Computed values

1. underdense amorphous InGaZnO4 of density 5.24 g/cm³, O atom (neighbours Zn at 2.01 Å (which has 4 O), Zn at 2.01 Å (4 O), In at 2.15 Å (6 O), In at 2.24 Å (6 O); 2.38 Å from the defect) at an O vacancy (charge +2; the missing O was bonded to 2 In and 1 Zn; nearest metals In at 2.0 Å, In at 2.1 Å, Zn at 2.3 Å, Ga at 3.1 Å and Zn at 3.2 Å): LAK ΔSCF on r²SCAN geometries (remark: not checked against measurements; a learned potential made the glass; includes a lasting rearrangement of the glass; without the cell's charged background, about 0.2 eV higher per unit of positive charge) core-electron binding energy shift ΔCEBE of O 1s from the O mean in the defect-free film 0.35 eV
2. a-InZnO (In:Zn = 2:1), O atom (of a hydroxyl; neighbours In at 2.19 Å (which has 7 O), In at 2.29 Å (4 O), In at 2.43 Å (5 O); H at 1.000 Å; 1.0 Å from the defect) at interstitial H (charge -1; as a hydroxyl; nearest metals In at 2.5 Å, Zn at 2.6 Å, In at 2.7 Å, In at 2.9 Å and In at 2.9 Å): HSE06 ΔSCF on r²SCAN geometries (remark: a learned potential made the glass; it may ionize in a larger cell; metals trap two of the electrons, and in HSE06 such forms are almost never as stable as charge +1; includes a lasting rearrangement of the glass; without the cell's charged background, about 0.2 eV higher per unit of positive charge) core-electron binding energy shift ΔCEBE of O 1s from the O mean in the defect-free film 0.52 eV
3. amorphous multicomponent oxide with In, Ga and Zn cations in a mole ratio of 1:2:1, O atom (neighbours In at 2.07 Å (which has 6 O), In at 2.09 Å (6 O), In at 2.12 Å (5 O)), undefected host, quenched structure no. 1: r²SCAN ΔSCF (remark: not checked against measurements; a learned potential made the glass) core-electron binding energy shift ΔCEBE of O 1s from the O mean in the defect-free film -0.84 eV
4. amorphous multicomponent oxide with In, Ga and Zn cations in a mole ratio of 2:2:1, O atom (neighbours Ga at 1.86 Å (which has 5 O), Ga at 1.88 Å (4 O), Zn at 2.13 Å (5 O)), undefected host, quenched structure no. 2: LAK ΔSCF on r²SCAN geometries (remark: not checked against measurements; a learned potential made the glass) core-electron binding energy shift ΔCEBE of O 1s from the O mean in the defect-free film -0.59 eV
5. amorphous In-Ga-Zn oxide (In:Ga:Zn = 2:3:1), O atom (neighbours Ga at 1.81 Å (which has 4 O), Ga at 1.87 Å (3 O), In at 2.24 Å (5 O); 2.45 Å from the defect) at an O vacancy holding one H (charge +1; as H on metal; the missing O was bonded to 2 In and 1 Ga; nearest metals Ga at 1.7 Å, In at 2.1 Å, In at 3.3 Å, In at 3.5 Å and Ga at 3.6 Å): r²SCAN ΔSCF (remark: not checked against measurements; a learned potential made the glass; without the cell's charged background, about 0.2 eV higher per unit of positive charge) core-electron binding energy shift ΔCEBE of O 1s from the O mean in the defect-free film 0.40 eV
6. amorphous multicomponent oxide with In, Ga and Zn cations in a mole ratio of 3:2:1, O atom (neighbours Ga at 1.91 Å (which has 4 O), In at 2.10 Å (6 O), In at 2.11 Å (5 O); 2.44 Å from the defect) at an O vacancy holding one H (charge -1; as H on metal; the missing O was bonded to 2 In and 2 Ga; nearest metals Ga at 2.0 Å, In at 2.1 Å, In at 2.2 Å, Ga at 2.2 Å and In at 3.5 Å): r²SCAN ΔSCF (remark: not checked against measurements; a learned potential made the glass; metals trap two of the electrons, and in HSE06 such forms are almost never as stable as charge +1; without the cell's charged background, about 0.2 eV higher per unit of positive charge) core-electron binding energy shift ΔCEBE of O 1s from the O mean in the defect-free film -0.66 eV
7. amorphous multicomponent oxide with In, Ga and Zn cations in a mole ratio of 1:3:6, O atom (neighbours Ga at 1.84 Å (which has 4 O), Zn at 2.04 Å (4 O), Zn at 2.06 Å (4 O), In at 2.20 Å (6 O); 3.68 Å from the defect) at an O vacancy (charge +2; the missing O was bonded to 2 In, 1 Ga and 1 Zn; nearest metals In at 2.0 Å, Zn at 2.2 Å, Ga at 2.3 Å, In at 2.7 Å and Zn at 3.3 Å): LAK ΔSCF on r²SCAN geometries (remark: not checked against measurements; a learned potential made the glass; includes a lasting rearrangement of the glass; without the cell's charged background, about 0.2 eV higher per unit of positive charge) core-electron binding energy shift ΔCEBE of O 1s from the O mean in the defect-free film 0.29 eV
8. alpha-quartz silica [P3221], substitutional S impurity at the O site (SO), charge +2, atom: O with 1 S at 1.78 Å and 2 Si at 1.80 to 1.86 Å, 1.8 Å from the defect: PBEsol ΔSCF on r²SCAN geometries (remark: such values missed their lab check; metastable, as the same atoms form a lower defect; less sure, as charge may have moved towards the hole) O 1s core-level binding energy shift from the defect-free crystal 3.79 eV
9. orthorhombic Hf0.5Zr0.5O2 between W(001) electrodes with 6.0 more O per nm², O atom (bonded to 2 Hf at 2.06 to 2.18 Å and 1 W at 2.09 Å; 2.0 Å from the defect's centre; 2.1 Å into the orthorhombic Hf0.5Zr0.5O2 from the electrode's outer plane that the polarization points away from) at an O vacancy (3.9 Å into the orthorhombic Hf0.5Zr0.5O2 from the electrode's outer plane that the polarization points away from) in a stack: PBEsol ΔSCF on r²SCAN geometries (remark: atoms' shifts narrowly missed their lab check; one small model of the interface; the stack has a lower, rebuilt form; includes a wider rearrangement of the stack; the shift's zero is unsure by a few tenths of an eV) core-level O 1s binding-energy shift (relative to the mean line 3 to 5.5 Å from the metal in the orthorhombic Hf0.5Zr0.5O2 without the defect) -0.59 eV, initial-state part of the O 1s shift (relative to the mean line 3 to 5.5 Å from the metal in the orthorhombic Hf0.5Zr0.5O2 without the defect) -0.22 eV, final-state (screening) part of the O 1s shift (relative to the mean line 3 to 5.5 Å from the metal in the orthorhombic Hf0.5Zr0.5O2 without the defect) -0.37 eV
10. amorphous multicomponent oxide with In, Ga and Zn cations in a mole ratio of 1:3:2, O atom (neighbours Ga at 1.88 Å (which has 5 O), Zn at 2.01 Å (4 O), Zn at 2.02 Å (4 O), Ga at 2.07 Å (4 O); 2.43 Å from the defect) at interstitial H (charge -1; as H on metal; nearest metals Ga at 1.5 Å, Zn at 2.6 Å, Ga at 3.0 Å, Ga at 3.0 Å and Ga at 3.1 Å): r²SCAN ΔSCF (remark: not checked against measurements; a learned potential made the glass; usually not the lowest form at this charge; without the cell's charged background, about 0.2 eV higher per unit of positive charge) core-electron binding energy shift ΔCEBE of O 1s from the O mean in the defect-free film -0.12 eV
11. clean (101) face of TiO2 in the anatase structure, O atom (bonded to Mo, and to Ti of the surface) of intact adsorbed MoO2Cl2, adsorbate coverage of 0.86 per nm²: PBEsol ΔSCF on r²SCAN+rVV10 geometries (remark: not checked against measurements; partly dissociated, with a bond stretched by over 18%) O 1s binding energy minus that of O bonded to Mo in gaseous MoO2Cl2 -2.11 eV
12. amorphous multicomponent oxide with In, Ga and Zn cations in a mole ratio of 1:1:4, O atom (of a hydroxyl; neighbours Zn at 2.04 Å (which has 5 O), Zn at 2.05 Å (4 O), In at 2.14 Å (5 O); H at 0.991 Å; 0.99 Å from the defect) at interstitial H (charge +1; as a hydroxyl; nearest metals In at 2.5 Å, Zn at 2.5 Å, Zn at 2.5 Å, Zn at 2.7 Å and In at 2.8 Å): HSE06 ΔSCF on r²SCAN geometries (remark: a learned potential made the glass; includes a lasting rearrangement of the glass; without the cell's charged background, about 0.2 eV higher per unit of positive charge) core-electron binding energy shift ΔCEBE of O 1s from the O mean in the defect-free film 1.30 eV
13. stack of HfO2 (monoclinic, (010) orientation) between TiN(001) electrodes with its oxygen content raised by 3.7 atoms/nm², O atom (bonded to 1 Ti at 1.95 Å and 2 Hf at 2.12 to 2.21 Å; 3.1 Å from the defect's centre; 2.1 Å into the monoclinic HfO2(010) from the electrode's outer plane) at C on N's site (in the electrode's outer plane) in a stack: r²SCAN ΔSCF (remark: atoms' shifts narrowly missed their lab check; one small model of the interface) ΔBE (O 1s, same atom, with defect minus without) -0.02 eV
14. SiO2 on Si(111), O atom (bonded to 2 Si at 1.60 to 1.72 Å with an angle of 129°; 2.3 Å from the defect's centre; 1.0 Å into the amorphous SiO2 from the interface) at interstitial H (charge -1; 0.5 Å into the amorphous SiO2 from the interface) in a stack: PBEsol ΔSCF on HSE06 geometries (remark: atoms' shifts narrowly missed their lab check; one small model of the interface) ΔBE (O 1s, same atom, with defect minus without) -1.08 eV, initial-state contribution to the O 1s core-level shift relative to the same atom without the defect -0.91 eV, contribution of final-state screening to the oxygen 1s XPS shift compared with the same atom without the defect -0.17 eV
15. m-HfO2(001)/a-SiO2 heterostructure, O atom (bonded to 2 Si at 1.59 to 1.79 Å with an angle of 134°; 2.3 Å from the defect's centre; 4.1 Å into the amorphous SiO2 from the interface) at interstitial H (charge -1; 5.2 Å into the amorphous SiO2 from the interface) in a stack: r²SCAN ΔSCF on HSE06 geometries (remark: atoms' shifts narrowly missed their lab check; one small model of the interface) ΔBE (O 1s, same atom, with defect minus without) -2.62 eV
16. monoclinic hafnium oxide [P21/c], vacancy on the Hf sublattice adjacent to H in an interstitial position (V_Hf–H_i), charge -3, atom: O with 1 H at 0.99 Å and 2 Hf at 2.07 to 2.15 Å, 1.0 Å from the defect: HSE06 ΔSCF on r²SCAN geometries (remark: such values missed their lab check) oxygen 1s core-electron binding energy minus its value at the same site in the defect-free lattice 0.49 eV, ΔE_B(O 1s) relative to the perfect-crystal O site average 0.23 eV